According to r2SCAN with a full core hole, an O atom (neighbours Ga at 1.85 Å (which has 4 O), Zn at 1.99 Å (4 O), In at 2.04 Å (5 O)) in low-density a-InGaZnO4 (ρ = 4.75 g/cm³) (sample 6, generated by quenching, no defect introduced, smeared by 1 eV, energy axis anchored to the peak position measured for ZnO) (remark: not checked against measurements; a learned potential made the glass) has a maximum cross-section σ_max of the 1st of 4 O K-edge absorption peaks of 1.04 Mb, a σ_abs at O K-edge peak 2 of 4 of 0.77 Mb, a peak absorption cross section σ_peak at the oxygen K edge (3rd peak out of 4) of 0.39 Mb and an O K-edge absorption cross section at the 4th of 4 peaks of 0.45 Mb.